Calculated properties

chlorinated monoclinic HfO2(-111) with 2.3 terminal Cl per nm² and 6.9 bridging Cl per nm², one impact of a neutral 15 eV Ar atom, incident along the normal, aimed at a point 0.1 Å from the highest Hf atom, on a line that passes 0.10 Å from Hf at the top and 1.27 Å from O 1.5 Å below the top, slab at 0 K, depths below the host's highest atom, negative above it by r²SCAN molecular dynamics (remark: one trajectory, not a mean) → kinetic energy of the projectile (at 1.3 fs) 15.03 eV, kinetic energy of the projectile (at 8.9 fs) 14.97 eV, kinetic energy of the projectile (at 16.6 fs) 14.44 eV, kinetic energy of the projectile (at 24.3 fs) 12.53 eV, kinetic energy of the projectile (at 34.3 fs) 7.91 eV, kinetic energy of the projectile (at 44.2 fs) 0.81 eV
HfB2 in P6/mmm, H trapped at a vacancy of B, H next to 1 B, including the vacancy's formation, H taken from H2 gas, removed B referred to the pure element by r²SCAN+rVV10 on rescaled r²SCAN geometries (remark: not checked against measurements) → solution energy (without zero-point energy) 2.70 eV, solution energy (with zero-point energy from r2SCAN) 2.75 eV
gaseous RhI(CO)3, name: tricarbonyliodorhodium by binary-encounter-Bethe (BEB) theory on G0W0 levels//ωB97X-D3(BJ) (remark: not checked against measurements) → peak total electron-impact ionization cross section 20.1 Å², electron energy at the peak of the ionization cross section 76 eV
rhombohedral Bi2Te3, Si_Bi by r²SCAN+rVV10 with HSE06 band edges (remark: spin-orbit coupling matters here, and is left out; this method missed its lab check) → transition level above valence band (+1/-1) 0.33 eV, transition level below conduction band (+1/-1) 0.52 eV
hydroxylated α-cristobalite SiO2(101) (single silanols, 4.9 OH/nm²), band of the Si-O stretch of OH bonded to Si (mixed with the motion of the slab's own bonds; the higher in wavenumber of 2 such; 2 modes per cell) at the reacting site after the step O-H* + SiMe2(NMe2)2 → O-SiMe(NMe2)2* + CH4, in-plane cell area of 1.6 nm² by r²SCAN+rVV10 (remark: such values missed their lab check in r2SCAN+rVV10; the product may have lower forms) → harmonic wavenumber of the band's lowest mode 959 cm-1, harmonic wavenumber of the band's highest mode 968 cm-1
S substituting for Co at the coincidence interface of Si-terminated CoSi2(111) with N-terminated wurtzite AlN(000-1), most compressed Co site, solute density 1/1.10 nm⁻², coincidence cell 9:13, twist 13.9°, ε(AlN) = 0.7%, 0.7% by r2SCAN (remark: not checked against measurements; an idealized interface, with no sites tried inside the AlN) → segregation energy from a substitutional site in bulk CoSi2 (negative if bound) 0.67 eV
amorphous In-Ga-Zn-O (In:Ga:Zn = 2:1:3), O atom (bonded to 3 In; to 2 In and 1 Ga without the defect; 2.89 Å from the defect) at interstitial H (charge -1; as a hydroxyl; nearest metals In at 2.5 Å, In at 2.5 Å, Zn at 2.9 Å, In at 2.9 Å and Zn at 3.0 Å) by HSE06 on r²SCAN geometries (remark: such values missed their lab check; a learned potential made the glass; metals trap two of the electrons, and in HSE06 such forms are almost never as stable as charge +1; includes a lasting rearrangement of the glass) → quadrupole coupling C_Q of ¹⁷O 5.80 MHz
protolysis reaction ZrCl4(g) + CH3CH(CH3)OH(g) → Zr(CH3CH(CH3)O)Cl3(g) + HCl(g) by PBE0-D3(BJ)//ωB97X-D3(BJ) (remark: the same calculation in ωB97M-V missed its lab check on transition metals' reaction enthalpies) → reaction enthalpy at 298 K -9.2 kJ/mol
surface step Ir(CH2CHCH2)(CO)3* + H* → Ir(CO)3* + CH3CHCH2* on the (100) face of iridium by harmonic transition-state theory on rev-vdW-DF2 (remark: this method missed its lab check on barriers; only an estimate, as no saddle converged) → log10 of the forward rate constant in s⁻¹ (200 °C, per site at unit coverages) 5.4, log10 of the forward rate constant in s⁻¹ (300 °C, per site at unit coverages) 6.7, log10 of the forward rate constant in s⁻¹ (400 °C, per site at unit coverages) 7.6, log10 of the backward rate constant in s⁻¹ (300 °C, per site at unit coverages) 7.0
amorphous In-Ga oxide (In:Ga = 2:1), In atom (neighbours O at 2.11, 2.13, 2.15, 2.24, 2.25 and 2.39 Å; nearest metal In at 3.35 Å; 3.11 Å from the defect) at interstitial H (charge +1; as a hydroxyl; nearest metals Ga at 2.4 Å, In at 2.6 Å, Ga at 2.9 Å, In at 2.9 Å and In at 3.1 Å) by r²SCAN ΔSCF (remark: not checked against measurements; a learned potential made the glass; without the cell's charged background, about 0.2 eV higher per unit of positive charge) → core-level In 3d binding-energy shift (relative to its element's mean in the defect-free film) 0.35 eV
wurtzite CdS in P63mc, Au_Cd by HSE06 (remark: spin-orbit coupling matters here, and is left out; less sure for a partly filled d or f shell; a lower state may be missing) → transition level above valence band (0/-1) 0.91 eV, transition level below conduction band (0/-1) 1.31 eV
Ta substituting for Co at the coincidence interface of Si-terminated CoSi2(111) with N-terminated WC-type TaN(0001), one solute atom per 0.86 nm², matched at 7:12 surface cells, rotated by 10.9°, TaN strained by -2.2% and -2.2% by r2SCAN (remark: not checked against measurements; an idealized interface, with no sites tried inside the TaN; may depend strongly on the coverage; a lower structure may exist; the clean interface may be only metastable; the conductor would break within itself first; the fracture surfaces are metastable) → free-surface segregation energy from its most stable form, off the lattice sites beside an empty Co site, in bulk CoSi2 (negative if bound) (solute on the TaN fracture surface) -3.58 eV
hydroxylated α-Al2O3(1-102), with 4.1 terminal OH and 4.1 bridging OH per nm², etch step HF(g) → F (on 1 Al) + H (on 1 O) (HF splitting its H-F bond, starting over Al and O), 1.22 nm² cell by rev-vdW-DF2//r²SCAN+rVV10 (remark: not checked against measurements) → reaction energy (from the separated reactants to the product) -2.02 eV
monoclinic InGaZnO4 in P2/m, Zn_Ga–Hf_In pair, Ga and Zn ordered in rows, charge +1, spin 1/2, on the In site with 6 O at a mean 2.19 Å, about Cs symmetry, nucleus: Hf with 7 O at 2.08 to 2.33 Å, part of the defect, 6.18 Å from the atom with the most spin by r²SCAN on HSE06 geometries (remark: the isotropic part lacks core polarization) → isotropic ¹⁷⁷Hf hyperfine coupling a -0.69 MHz, axial ¹⁷⁷Hf hyperfine coupling b (A∥ = a + 2b) 0.06 MHz
gaseous tBuOH, name: tert-butanol by binary-encounter-Bethe (BEB) theory on G0W0 levels//ωB97X-D3(BJ) (remark: not checked against measurements) → electron-impact ionization rate coefficient (Maxwellian electrons, kT = 2 eV) 1.7e-16 m³/s, electron-impact ionization rate coefficient (Maxwellian electrons, kT = 3 eV) 1.8e-15 m³/s, electron-impact ionization rate coefficient (Maxwellian electrons, kT = 5 eV) 1.4e-14 m³/s, electron-impact ionization rate coefficient (Maxwellian electrons, kT = 10 eV) 8.4e-14 m³/s
tetragonal (P42/nmc) HfO2 with Al on 6.25% of the cation sites and P on 6.25% of the cation sites, stress-free, one quasi-random Hf28Al2P2O64 cell by HSE06 on r²SCAN+rVV10 geometries (remark: not checked against measurements; the tetragonal cell is distorted, and is tetragonal only on average) → computed band gap (counting any defect levels) 6.11 eV
a-GaZnO (Ga:Zn = 5:1), Ga atom (bonded to 5 O; 3.01 Å from the defect) at an O vacancy holding two H (charge 0; as two H on metals; the missing O was bonded to 3 Ga; nearest metals Ga at 1.9 Å, Ga at 2.1 Å, Ga at 2.6 Å, Ga at 3.0 Å and Ga at 3.4 Å) by LAK on r²SCAN geometries (remark: such values missed their lab check; a learned potential made the glass) → quadrupole coupling C_Q of ⁷¹Ga 25.9 MHz
4H-SiC(11-20) + 11.2 HF/nm² (adsorbed on the bare surface), reaction HF(g) → HF(surface, split or whole), surface area of 1.07 nm² per cell by rev-vdW-DF2//r²SCAN+rVV10 (remark: r2SCAN+rVV10 missed its lab check on metals; a rebuilt layer, which a real surface needn't reach) → mean reaction energy (from zero up to this coverage) -2.92 eV, mean reaction energy (from 7.5 per nm² up to this coverage) -1.16 eV
hexagonal WSe2 in P63/mmc, 2H polytype, pure shear stress on the (10-10) plane in the [-12-10] direction by r²SCAN+rVV10 → true shear stress (at 21% shear strain) 10.3 GPa, true shear stress (at 24.5% shear strain) 9.95 GPa
the reaction Si2H6* → 2 SiH3* on Si-terminated IrSi(011) (axes b < a < c) precovered with 2.5 CH2CHCH2 per nm², 1.57 nm² cell by harmonic transition-state theory on rev-vdW-DF2 (remark: this method missed its lab check on clean surfaces' barriers; it may split as it lands; the path may rise further; only an estimate, as no saddle converged) → log10 of the forward rate constant in s⁻¹ (200 °C) 8.7, log10 of the forward rate constant in s⁻¹ (300 °C) 9.0, log10 of the forward rate constant in s⁻¹ (400 °C) 9.3
clean rutile SnO2(110) slab, ordered monolayer of the alcohol C4H10O (R-OH → RO* + H*, R = butyl, H* on a surface anion), molecular coverage 4.66 nm⁻², 2 per periodic cell by optB88-vdW on rev-vdW-DF2 geometries (remark: not checked against measurements; sensitive to the slab's thickness; protons moved, so the layer isn't quite the equation's product) → reaction energy per molecule (from the uncoated surface and the gas, negative if favourable) -1.88 eV
initially bare monoclinic WO3(001), after replacing 2.8 O per nm² by 2 Cl each, reaction O(surface) + Cl2(g) → 2 Cl(surface) + 1/2 O2(g), 1.08 nm² cell by r²SCAN+rVV10 (remark: not checked against measurements) → mean reaction energy (from zero up to this coverage) -0.08 eV
AlH(CH3)2* dissociation to AlH(CH3)* + CH3* on the Al termination of θ-CuAl2(001) at a precoverage of 6.8 I atoms nm⁻², in-plane cell area 1.46 nm² by optB88-vdW//rev-vdW-DF2 (remark: the same calculation in rev-vdW-DF2 missed its lab check on clean surfaces' barriers; the surface itself rearranges) → reverse activation barrier from the separately adsorbed products 1.05 eV, energy of the transition state relative to the gas-phase reactant -0.19 eV
antiferrodistortive SrTiO3, Re_Ti, charge 0, spin 3/2, about C4h symmetry, nucleus: O with 1 Ti at 1.93 Å, 1 Re at 1.99 Å and 4 Sr at 2.78 to 2.80 Å, 1.99 Å from the atom with the most spin, mean of 6 alike by HSE06 (remark: some of the distortion may be the host's own) → principal ¹⁷O hyperfine value (smallest in size) -1.27 MHz, principal ¹⁷O hyperfine value (middle in size) -1.31 MHz, principal ¹⁷O hyperfine value (largest in size) 4.93 MHz, core-polarization part of the isotropic ¹⁷O hyperfine coupling 2.37 MHz